{"formula": "B5PAsSb3", "sg": "R3m", "xc": "SevenNet-0 (machine-learned potential)", "formation enthalpy [eV atom⁻¹]": 0.19}
{"formula": "Ca2RhAgGa", "sg": "Imm2", "xc": "r²SCAN+SOC", "N(E) within ~0.2 eV of EF [states/eV per atom]": 0.448}
{"formula": "BaPdAsO6", "sg": "P312", "xc": "r²SCAN+rVV10", "N(E) within ~0.2 eV of EF [states/eV per atom]": 0.595}
{"formula": "La4O", "sg": "Pm-3m", "case": "-2.4% (110) biaxial strain, out-of-plane dimension fixed", "xc": "PBEsol", "remark": "without LO-TO splitting", "highest-frequency Γ mode without LO–TO splitting [1/cm]": 333}
{"formula": "SnGe", "sg": "P4/nmm", "xc": "PBEsol", "basal-plane ρλ [10⁻¹⁶ Ω m²]": 5.843, "ρλ along the c-axis [10⁻¹⁶ Ω m²]": 8.166}
{"formula": "antifluorite Na2Se", "xc": "evGW0@r²SCAN", "calculated band-gap energy [eV]": 4.02}
{"formula": "SiTe2", "sg": "I-42d", "xc": "r2SCAN", "shear modulus (VRH average) [GPa]": 11.53, "Hill Young's modulus EH [GPa]": 28.35, "single-crystal elastic constant C11 [GPa]": 34.82, "single-crystal elastic constant C12 [GPa]": -0.81, "single-crystal elastic constant C13 [GPa]": 16.56}
{"formula": "Ni2NbZr2", "sg": "Immm", "xc": "optPBE-vdW", "atomic volume [Å³ per atom]": 17.5}
{"formula": "L10 PtPd", "sg": "P4/mmm", "case": "on the lattice of MnPd", "xc": "PBEsol", "N(E) within ~0.4 eV of EF [states/eV per atom]": 1.115, "highest zone-center phonon frequency of the computed cell [1/cm]": 219.4}
{"formula": "AuNbTiZr", "sg": "P4mm", "xc": "HSE06", "calculated band-gap energy [eV]": 0.00}
{"formula": "Al2O3", "sg": "R3m", "case": "ε_biax = -1.2% in the (10-10) plane", "xc": "PET-MAD-S 1.6+D3(BJ) (machine-learned potential)", "total energy per atom referenced to zero strain [meV/atom]": 3.076, "average in-plane stress (tensile positive) [GPa]": -4.620}
{"formula": "ZnTaSi2", "sg": "P4/mmm", "xc": "r2SCAN", "atomic volume [Å³ per atom]": 14.6}
{"formula": "Ag3Au", "sg": "P-6m2", "xc": "EAM (force field)", "atomic volume [Å³ per atom]": 17.0}
{"formula": "PbSr6O8", "sg": "Fm-3m", "xc": "PBEsol", "formation enthalpy [eV atom⁻¹]": -2.48}
{"formula": "AlAgTa", "sg": "I4mm", "xc": "HSE06", "N(E) within ~0.2 eV of EF [states/eV per atom]": 0.369, "mean Fermi speed [10⁵ m/s]": 5.235, "shear modulus (VRH average) [GPa]": 47.71, "Hill Young's modulus EH [GPa]": 128.4, "single-crystal elastic constant C11 [GPa]": 266.0, "single-crystal elastic constant C12 [GPa]": 57.25}
{"formula": "Ga3AlP2AsSb", "sg": "Pmm2", "xc": "GFN1-xTB (tight binding)", "shear modulus (VRH average) [GPa]": 31.34, "Hill Young's modulus EH [GPa]": 80.90, "highest zone-center phonon frequency of the computed cell [1/cm]": 361.0, "ΔE_mix vs. Pmm2 Ga4P2AsSb and Pmm2 Al4P2AsSb [meV/atom]": -24.33, "Poisson's ratio (Hill)": 0.291, "estimated Vickers hardness (empirical correlation) [GPa]": 4.732}
{"formula": "AgCuFe2O4", "sg": "P-6m2", "xc": "PBEsol", "lowest zone-center optical phonon frequency (negative if imaginary) [1/cm]": 51.87}
{"formula": "YIn2GaN4", "sg": "P-42m", "case": "on the lattice of YScIn2N4", "xc": "PBEsol", "lowest zone-center optical phonon frequency (negative if imaginary) [1/cm]": 118.5}
{"formula": "NbZrHf2N4", "sg": "P3m1", "xc": "HSE06", "calculated band-gap energy [eV]": 0.00}
{"formula": "RbNa2LaI6", "sg": "R3", "xc": "r2SCAN", "remark": "doubtful", "hole effective mass (harmonic mean over directions) [m_e]": 3.888}
{"formula": "BiTlAuAgCl6", "sg": "R3", "xc": "PBEsol", "remark": "doubtful", "hole effective mass (harmonic mean over directions) [m_e]": 3.800}
{"formula": "PbLaO2Br", "sg": "I4mm", "case": "ε_biax = +1% in the (001) plane", "xc": "LDA", "calculated lowest direct bandgap [eV]": 2.869}
{"formula": "TlPF6", "sg": "R-3", "xc": "r2SCAN", "static k value": 8.8}
{"formula": "Zn3MgSe3Te", "sg": "P3m1", "case": "ε_biax = +0.5% in the (11-20) plane", "xc": "HSE06", "remark": "without LO-TO splitting", "highest-frequency Γ mode without LO–TO splitting [1/cm]": 301}
{"formula": "Lu2CS", "sg": "P63/mmc", "case": "fixed Sc2CS cell", "xc": "r2SCAN", "N(E) within ~0.2 eV of EF [states/eV per atom]": 0.062}
{"formula": "CsRbH4N2", "sg": "Pm", "case": "+1.5% biaxial strain in the (001) plane", "xc": "r2SCAN", "lowest zone-center optical phonon frequency (negative if imaginary) [1/cm]": 31.02, "average high-frequency dielectric constant": 2.642, "zero-frequency electronic refractive index (directional average)": 1.625}
{"formula": "Ga3PAs2", "sg": "I-4m2", "case": "+1.2% biaxial strain in the (001) plane", "xc": "PBE0", "calculated band-gap energy [eV]": 2.12}
{"formula": "bcc Mo", "xc": "HSE06", "N(E) within ~0.2 eV of EF [states/eV per atom]": 0.443, "mean Fermi speed [10⁵ m/s]": 9.698}
{"formula": "Al2Ga3InP6", "sg": "P3m1", "xc": "LDA", "atomic volume [Å³ per atom]": 20.6}
{"formula": "SnCdSe2", "sg": "P4/mmm", "case": "fixed CdPbSe2 cell", "xc": "vdW-DF2", "N(E) within ~0.2 eV of EF [states/eV per atom]": 0.203, "mean Fermi speed [10⁵ m/s]": 5.914}
{"formula": "CuAgAuPd", "sg": "P4mm", "xc": "PET-OMAD-S (machine-learned potential)", "lowest zone-center optical phonon frequency (negative if imaginary) [1/cm]": 83.14}
{"formula": "TaTiSi2", "sg": "Immm", "xc": "PBEsol", "bulk modulus K [GPa]": 166}